Computed values

[r²SCAN+rVV10] clean GaAs(001)-c(4×4)β, strained by +3.0% in its plane, neutral Zn atom on Ga's site, 1.35 nm² cell (remark: a carrier lies partly on the slab's underside): avg. Zn-host bond length (Zn in atomic layer 3) = 2.50 Å, mean Zn–host nearest-neighbor distance in the fifth atomic layer = 2.47 Å, mean length of the Zn atom's bonds to the host (in the seventh atomic layer) = 2.46 Å, mean bond length of Zn to its host neighbors in the ninth layer = 2.45 Å